Within DFT (r2SCAN), AlO4V2 (space group P21/m, No. 11) is found to have a mass per unit volume of 4.49 g/cm³, an energy relative to the most stable decomposition products of 68 meV per atom and a cohesive energy per atom of 6.24 eV atom⁻¹.

K2Sr2Te3 (space group R-3m) was studied in vdW-DF-cx, where its ΔEf equals -1.38 eV atom⁻¹.